DFT results

We ran r2SCAN on TlAgAu₂F₈ (I4̄, no. 82) and found that its nearest neighbours (Au–F) is 1.93 Å, its nearest neighbours (Ag–F) is 2.42 Å and its nearest neighbours (Tl–F) is 2.84 Å. When ErNi₂Al₃ (P6/mmm, no. 191) is calculated with r2SCAN, the plasma frequency is 4.07 eV, the rms Fermi velocity is 5.22 ×10⁵ m/s, the resistivity times mean free path is 17.3 ×10⁻¹⁶ Ω m², the lowest plasma frequency is 3.64 eV, the highest plasma frequency is 4.83 eV and the resistivity times mean free path along best axis is 13.8 ×10⁻¹⁶ Ω m². When K₄Re₂OCl₁₀ (I4/mmm, no. 139) is calculated with r²SCAN+rVV10, the elastic constant (C11) is 37.1 GPa, the elastic constant (C12) is 8.3 GPa, the elastic constant (C13) is 13.7 GPa, the elastic constant (C33) is 42.5 GPa, the elastic constant (C44) is 13.3 GPa and the elastic constant (C66) is 6.6 GPa. When Cs₂CoNpO₆ (I4/mmm, no. 139) is calculated with r²SCAN+U, the electron density of states mass is 40 m_e, the effective density of conduction states at 300 K is 6.2e+21 per cm³, the distance to the next conduction band of its spin is 0.00 eV, the hole mass is 2.2 m_e, the hole density of states mass is 5.0 m_e and the effective density of valence states at 300 K is 2.8e+20 per cm³. When InSb₂Te (C2/m, no. 12) is calculated with r²SCAN+rVV10, the absorption of a small sphere in water (400 to 700 nm) is 9.4 μm²/μm³ and the absorption of a small sphere in water (700 to 1350 nm) is 2.1 μm²/μm³. We ran r²SCAN+rVV10 on KTi₃Bi₅ (P6/mmm, no. 191) and found that its formation energy is -0.34 eV per atom. We ran r2SCAN on La₂PdGa₃ (P6₃/mmc, no. 194) and found that its states at the Fermi level is 0.44 per eV per atom. When Ti₄Ir₃Cu (Fmmm, no. 69) is calculated with r2SCAN, the unscreened plasma energy of free electrons is 3.96 eV, the least unscreened plasma energy over polarisations is 3.24 eV, the lowest plasmon is 14.09 eV, the sunlight absorbed by an opaque piece is 42 %, the daylight through a 10 nm film is 26 % and the width of hyperbolic range is 0.00 eV. When Mg5RhCu4 (P4/mmm) is calculated with r2SCAN, the shear modulus is 44.8 GPa, the Young's modulus is 114 GPa, the Poisson ratio is 0.27, the density is 5.26 g/cm³, the hydrostatic bulk modulus is 84.4 GPa and the universal anisotropy index is 1.7. When Eu-151 Moessbauer spectrometry of Sr₂EuCu₂NbO₈ (I4/mcm, no. 140) is calculated with r2SCAN, the isomer shift against EuF3 (Eu) is 0.4 mm/s. We ran r2SCAN on Pt₃Ag (P4/mmm, no. 123) and found that its permittivity at 633 nm (ε1) is -18 and its permittivity at 633 nm (ε2) is 22. When LaCoNiSi₂ (I4̄m2, no. 119) is calculated with HSE06, the calculated band gap is 0.00 eV. We ran r²SCAN+U on LiTiO₂ (Fddd, no. 70) and found that its bulk modulus is 137 GPa. We ran r²SCAN+U on Mg₁₄CoFeO₁₆ (P4/mmm, no. 123) and found that its mean Bader charge (Mg) is 1.74 e, its mean Bader charge (Co) is 1.32 e, its mean Bader charge (Fe) is 1.39 e and its mean Bader charge (O) is -1.70 e. When TlInCl2 (P4mm) is calculated with r²SCAN+rVV10 shifted to the HSE06 gap, the refractive index at 589 nm (across c) is 2.47 and the refractive index at 589 nm (along c) is 2.48. When LaSc₂Zn₉ (R3̄m, no. 166) is calculated with r2SCAN, the width of hyperbolic range is 0.00 eV and the mean interband ε2 from 800 to 2500 nm is 39.